According to r²SCAN+rVV10, a Ge atom (bonded to 4 C) of gaseous tetraethylgermane (GeEt4) (isolated molecule) has a bond length Ge-C of 1.96 Å.